Within PBEsol on HSE06 geometries, zinc incorporated on the lanthanum sublattice (ZnLa) in hexagonal La2O3 (P-3m1) (charge state +2, total spin 3/2, approximate point group C3v) (remark: a lower, rearranged state exists; the ground state is unsure) is found to have a total spin-up minus spin-down population of the La atoms of -0.02 electrons, a total spin-up minus spin-down population of the O atoms of 3.03 electrons and a total spin-up minus spin-down population of the Zn atoms of -0.01 electrons.

One impact of a neutral 25 eV Xe atom on pristine Si(100) in the p(2×2) asymmetric-dimer structure (at normal incidence, aiming point 0.1 Å from the highest Si atom, line of incidence 0.10 Å from surface Si and 1.82 Å from Si at a depth of 1.4 Å, substrate at 0 K) was studied in r2SCAN molecular dynamics (remark: the slab is thin for this impact; one trajectory, not a mean), where its kinetic energy of the remaining atoms at the end of the simulation (593 fs) equals 4.82 eV, its ΔE_pot at end of run (593 fs) equals 8.79 eV and its E_diss (damping into the surrounding solid, end of the 593 fs run) equals 7.83 eV.

Mg-substituted GaP (F-43m, 1.56% Mg occupancy on the Ga site, 3.9×10²⁰ cm⁻³) (periodic dopants in charge state q = 0, undoped lattice parameters from r2SCAN, w/o SOC) was studied in TASK on r2SCAN geometries (remark: the same calculation in HSE06 missed its lab check), where its optical effective mass m*_opt (undoped host, rigid bands, same hole concentration) equals 0.423 m_0 and its rigid-band unscreened plasma energy of the pristine host at equal hole density equals 1.12 eV.

S on C's site next to a vacancy of Si in 4H-SiC (P63mc) (in its lowest form at each charge) was studied in HSE06 (remark: not checked against measurements), where its Ω_rel for q = -1 with EF at the valence-band maximum equals 7.8 Å^3, its relaxation volume for q = -1, EF at the CBM equals 7.5 Å^3, its strain derivative of the defect formation energy, dE_f/dε, for biaxial tension in the (001) plane, q = -1, EF at the VBM equals -136 meV/%, its minimum ∂E_form/∂ε over orientations, uniaxial tension along [100] with lateral relaxation, charge state -1, Fermi level at Ev equals -69 meV/% and its maximum strain derivative of the defect formation energy over orientations, uniaxial tension along [100], charge state -1, Fermi level at the VBM equals -34 meV/%.

Within rev-vdW-DF2, the reaction of adsorbed H2 with adsorbed F to give adsorbed HF and adsorbed H on the Si-terminated (110) surface of Mo5Si3 (remark: this method missed its lab check; DFT didn't follow the whole path) is found to have a transition-state energy relative to the separately adsorbed reactants of 0.90 eV.

clean amorphous HfO2 with adsorbed CF2 (coverage 0.84 per nm², reacted: split into CF (on Hf and O) and F (on Hf), 1 C-F bond opened) was studied in HSE06-D3//r2SCAN+rVV10 (remark: not checked against measurements; one small patch, and a learned potential made the glass; other products may be lower), where its reactive adsorption energy from the gas (negative if exothermic) equals -4.02 eV.

Within HSE06, nickel incorporated on the magnesium sublattice (NiMg) in MgO (total spin moment of 0 μB in the +2 charge state and 1 μB in the +1 charge state) (remark: such barriers missed their lab check, and real ones can be far lower) is found to have a height of the crossing point above the initial-state minimum in the configuration coordinate diagram, hole capture at q = +1 of 0.11 eV and a hole capture barrier from Marcus theory (initial charge state +1) of 0.11 eV.

Within HSE06, the complex formed by tantalum incorporated on the zirconium sublattice and hafnium incorporated on the zirconium sublattice (TaZr–HfZr) in monoclinic ZrO2 (P2_1/c) (charge 0, spin 1/2, about C1 symmetry, nucleus: O with 3 Zr at 2.17 to 2.25 Å and 1 Ta at 2.23 Å, 2.23 Å from the atom with the most spin) is found to have a principal component of A(¹⁷O) with the smallest absolute value of -0.79 MHz, a ¹⁷O HFC principal value Aii (second largest in magnitude) of 3.70 MHz, a largest-magnitude principal value of the ¹⁷O hyperfine tensor of 4.81 MHz and a core correction A1c to the ¹⁷O Fermi-contact hyperfine coupling of -0.07 MHz.

An O atom (neighbours In at 2.08 Å (which has 5 O), In at 2.14 Å (5 O), In at 2.20 Å (6 O), Zn at 2.28 Å (5 O); 3.66 Å from the defect) at an O vacancy holding two H (charge 0; as two H on metals; the missing O was bonded to 3 In; nearest metals In at 1.8 Å, In at 2.2 Å, In at 2.3 Å, In at 3.1 Å and In at 3.3 Å) in a-In-Zn-O (cation ratio In:Zn = 5:1) was studied in r²SCAN (remark: such values missed their lab check; a learned potential made the glass; includes a lasting rearrangement of the glass), where its ¹⁷O quadrupole coupling constant (C_Q) equals 3.52 MHz and its η (EFG) equals 0.42.

Within LC-ωPBE-D3(BJ)/SMD//B3LYP-D4, H3PO4-mediated hydrolytic Ge–Ge scission of Ge(OH)3-GeH3, a cluster model for germanium, in water (3 added explicit waters, c(etchant) = 1 mol/L, along the associative path) (remark: this method missed its lab check) is found to have a free energy of intermediate INT4 relative to the separated reactants, cleaved bond and new group on the reacting centre, 25 °C of 169.6 kJ/mol and a product-complex free energy at 25 °C, referenced to the free reactants of 25.6 kJ/mol.

Within PW6B95-D3(BJ)//ωB97X-D3(BJ), the product complex of the gas-phase protolysis Ta(CH3O)3(OH)2 + H2O → Ta(CH3O)2(OH)3 + CH3OH (singlet) (remark: not checked against measurements) is found to have a relative enthalpy at 298 K (vs. separated reactants) of -36.7 kJ/mol.

the reaction Ti(N(CH3)2)3(Cp)* + H* → Ti(N(CH3)2)3* + CpH* on Si-terminated C49-TiSi2(021) (axes a < c < b) was studied in optB88-vdW//rev-vdW-DF2 (remark: this method puts whole depositions too far uphill), where its energy of reaction with all species adsorbed separately equals -0.55 eV.

Within r2SCAN-D4/SMD//B3LYP-D4, the step SiF3(Si(GeH3)2(SiH3)) + H2O → SiF3(OH) + SiH(GeH3)2(SiH3) in aqueous medium (solutes in molecular (undissociated) form, 1 M in pure water, implicit solvation only) (remark: checked against only a few measurements) is found to have a G(products) − G(reactants) at 25 °C of -102.6 kJ/mol.

An H atom (neighbours Zn at 1.61 Å (which has 3 O), Zn at 1.68 Å (3 O), Zn at 2.13 Å (5 O); nearest O at 2.50 and 2.54 Å) at an O vacancy with one H 4.0 Å away (charge -1; as H on metal; the missing O was bonded to 4 Zn; the metals nearest to the vacant site are In at 1.9 Å, Zn at 2.0 Å, Zn at 2.0 Å, Zn at 2.0 Å and In at 3.2 Å) in a-In-Zn-O (cation ratio In:Zn = 1:5) was studied in LAK on r2SCAN geometries (remark: such values missed their lab check, which had only other elements; a learned potential made the glass; it may ionize in a larger cell; metals trap two of the electrons, and in HSE06 such forms are almost never as stable as charge +1), where its NQCC C_Q for ²H equals 0.090 MHz and its η (EFG) equals 0.28.

silicon diffusion along the Σ=13 (431)[-111] symmetric tilt boundary of body-centred cubic Mo was studied in RPBE (remark: the same calculation in r2SCAN missed its lab check), where its activation energy for migration of the Si–vacancy pair on Mo sites along [-111] equals 1.00 eV, its activation energy for migration of the Si–vacancy pair on Mo sites along [2-57] equals 1.39 eV, its Si interstitial(cy) migration barrier along [-111] equals 0.70 eV and its Si interstitial(cy) migration barrier along [2-57] equals 2.49 eV.

Decohesion at a (10-10) layer of fluorine atoms substituting for nitrogen in TaN (P-6m2) (WC-type structure, 2.95 F per nm² or 1 per 4 primitive surface cells, neutral cell, cleaved between planes 1.70 Å apart, N-terminated on one side and Ta-terminated on the other) was studied in PBEsol on rescaled r2SCAN geometries (remark: not checked against measurements; may be of another magnetic state), where its change in the work of rigid separation from the pure host value, per fluorine atom equals -5.35 eV, its critical stress σc for rigid cleavage, estimated at the r²SCAN peak-stress opening equals 46.3 GPa and its relative change in maximum cleavage stress with respect to the pristine crystal, estimated at the separation where the r²SCAN traction peaks equals -26.5 %.